OH-terminated m-HfO2(-111) (terminal OH: 2.3 nm⁻², bridging OH: 2.3 nm⁻²), C atom (in C5H13O2Si; bonded to 3 H and C) of the adsorbed product of the step O-H* + Si(nPr)(OMe)3 → O-Si(nPr)(OMe)2* + MeOH, coverage 0.76 per nm² / PBEsol ΔSCF on r²SCAN+rVV10 geometries (remark: its lab check passed, but had no case like this; the product may have lower forms) / C 1s core-level binding energy (CLBE, from the surface's pre-adsorption vacuum level, aligned to one measured peak): 289.92 eV
(101) surface of α-cristobalite SiO2 with a single-silanol density of 4.9 nm⁻², C atom (in C7H13N2Zr; bonded to 3 H and N; one of 2 alike) of the adsorbed product of the step O-Zr(C5H5)(NMe2)2* + NH3 → O-Zr(C5H5)(NH2)(NMe2)* + HNMe2 (earlier: ZrCp(NMe2)3 binds at O-H and loses NMe2 as HNMe2), coverage 0.61 per nm² / PBEsol ΔSCF on r²SCAN+rVV10 geometries (remark: its lab check passed, but had no case like this; the product may have lower forms) / C 1s core-level binding energy (CLBE, from the surface's pre-adsorption vacuum level, aligned to one measured peak): 291.25 eV
gaseous neopentane, C atom (bonded to 3 H and C; one of 4 alike), isolated molecule / PBEsol ΔSCF on r²SCAN+rVV10 geometries / C 1s photoelectron peak position on a vacuum-referenced binding-energy scale calibrated with one experimental line: 290.31 eV / shift in C 1s core ionisation energy relative to carbon attached to 4 H in CH4 gas: -0.53 eV
adsorbate-free Ru (0001) facet, C atom (in C4H10NSi; bonded to 2 H, N and C; one of 2 alike) of reacted SiH3(NEt2) (split into C4H10NSi (on Ru) and 3 × H (on Ru)), coverage 0.99 per nm² / r²SCAN ΔSCF on r²SCAN+rVV10 geometries (remark: its lab check passed, but had no case like this; other products may be lower) / C 1s binding energy (referenced to the Fermi level, calibrated to one measured line): 285.36 eV
clean Si(100)-p(2×2) with buckled dimers, C atom (in C3H9OSi; bonded to 3 H and Si; one of 3 alike) of reacted SiMe3(OMe) (split into C3H9OSi (on Si) and CH3 (on Si)), coverage 0.85 per nm² / PBEsol ΔSCF on r²SCAN+rVV10 geometries (remark: its lab check passed, but had no case like this; other products may be lower) / C 1s core-level binding energy (CLBE, from the surface's pre-adsorption vacuum level, aligned to one measured peak): 289.12 eV
F-terminated amorphous Al2O3 (7.2 F nm⁻²), C atom (bonded to 3 H and N; one of 2 alike) of intact adsorbed HNMe2, coverage 0.90 per nm² / PBEsol ΔSCF on r²SCAN+rVV10 geometries (remark: its lab check passed, but had no case like this; one small patch, and a learned potential made the glass; the surface is metastable, as it has a lower form) / C 1s core-level binding energy (CLBE, from the surface's pre-adsorption vacuum level, aligned to one measured peak): 292.38 eV
adsorbate-free Ir (111) facet, C atom (in C6H5CoO; bonded to O and Co, and to Ir of the surface) of the adsorbed product of the step CoCp(CO)2 → Co(C5H5)(CO)* + CO*, coverage 0.98 per nm² / RPBE ΔSCF on r²SCAN+rVV10 geometries (remark: its lab check passed, but had no case like this; the product may have lower forms) / C 1s binding energy (referenced to the Fermi level, calibrated to one measured line): 285.55 eV
adsorbate-free Cu (111) facet, C atom (bonded to 2 H and 2 C; one of 2 alike) of intact adsorbed BuNH2, coverage 1.14 per nm² / r²SCAN ΔSCF on r²SCAN+rVV10 geometries (remark: its lab check passed, but had no case like this; the hole is probably overscreened in this small cell) / C 1s binding energy (referenced to the Fermi level, calibrated to one measured line): 285.10 eV
β-Si3N4(0001) slab terminated by 6.0 NH2 and 6.0 NH per square nanometer of surface, C atom (in C5H5Ru; bonded to H, 2 C and Ru; one of 5 alike) of the adsorbed product of the step N-H* + RuCp2 → N-Ru(C5H5)* + CpH, coverage 0.67 per nm² / HSE06 ΔSCF on r²SCAN+rVV10 geometries (remark: its lab check passed, but had no case like this; the product may have lower forms) / C 1s core-level binding energy (CLBE, from the surface's pre-adsorption vacuum level, aligned to one measured peak): 289.09 eV
bare Mo(110), C atom (bonded to 3 H and Hf, and to 2 Mo of the surface) of intact adsorbed HfCp2Me2, coverage 0.89 per nm² / PBEsol ΔSCF on r²SCAN+rVV10 geometries (remark: its lab check passed, but had no case like this; partly dissociated, with a bond stretched by over 18%; at best metastable, as a reacted form is lower) / C 1s binding energy (referenced to the Fermi level, calibrated to one measured line): 284.60 eV
clean (001) face of TiSi2 in the C54 structure, C atom (bonded to 3 H and C; 2.7 Å above the adsorbate-free surface's top heavy atom) of intact adsorbed AlEt3, coverage 0.64 per nm² / r²SCAN ΔSCF on r²SCAN+rVV10 geometries (remark: its lab check passed, but had no case like this; the thin slab distorts; the surface is metastable, as it has a lower form) / C 1s binding energy (referenced to the Fermi level, calibrated to one measured line): 284.99 eV
bare TiN(100), C atom (in C9H24HfN3; bonded to 2 H, N and C; one of 3 alike) of the adsorbed product of the step Hf(NEtMe)4 → Hf(NEtMe)3* + NEtMe*, coverage 0.86 per nm² / r²SCAN ΔSCF on r²SCAN+rVV10 geometries (remark: its lab check passed, but had no case like this; the product may have lower forms; the hole is probably overscreened in this small cell) / C 1s binding energy (referenced to the Fermi level, calibrated to one measured line): 286.74 eV
bare a-InGaZnO4 surface, C atom (bonded to 3 H and Si; one of 3 alike) of intact adsorbed SiMe3(NMe2), coverage 0.86 per nm² / PBEsol ΔSCF on r²SCAN+rVV10 geometries (remark: its lab check passed, but had no case like this; one small patch, and a learned potential made the glass) / C 1s core-level binding energy (CLBE, from the surface's pre-adsorption vacuum level, aligned to one measured peak): 289.98 eV
bare CoSi2(111), ending in a Si-Co-Si trilayer, C atom (bonded to O and W; one of 4 alike) of intact adsorbed W(CO)6, coverage 0.91 per nm² / RPBE ΔSCF on r²SCAN+rVV10 geometries (remark: its lab check passed, but had no case like this; partly dissociated, with a bond stretched by over 18%; at best metastable, as a reacted form is lower) / C 1s binding energy (referenced to the Fermi level, calibrated to one measured line): 285.65 eV
bare 4H-SiC(11-20), surface C atom (bonded to 3 Si; level with the surface's top heavy atom; one of 8 alike) / PBEsol ΔSCF on r²SCAN+rVV10 geometries / C 1s photoelectron peak position on a vacuum-referenced binding-energy scale calibrated with one experimental line: 287.56 eV / ΔBE(C 1s) vs. the substrate peak: -0.54 eV
adsorbate-free W (110) facet, C atom (bonded to 2 H and 2 C) of intact adsorbed EtCOOH, coverage 0.88 per nm² / PBEsol ΔSCF on r²SCAN+rVV10 geometries (remark: its lab check passed, but had no case like this) / C 1s binding energy (referenced to the Fermi level, calibrated to one measured line): 285.03 eV